{"formula": "Ta2Ti2WRu3", "sg": "P4mm", "case": "2 + 2 superlattice", "xc": "HSE06", "calculated band gap [eV]": 0.00}
{"formula": "Ge2SnPbC2", "sg": "Imm2", "case": "1 + 1 superlattice", "xc": "HSE06", "calculated band gap [eV]": 0.00}
{"formula": "FrCsPtH2", "sg": "I4mm", "case": "1 + 1 superlattice", "xc": "DD-r²SCANH", "calculated band gap [eV]": 2.73}
{"formula": "ruthenium(IV) oxide", "sg": "P4_2/mnm, no. 136", "xc": "HSE06", "calculated band gap [eV]": 0.00, "experiment": "band gap 0 eV (rutile, metallic, no gap)"}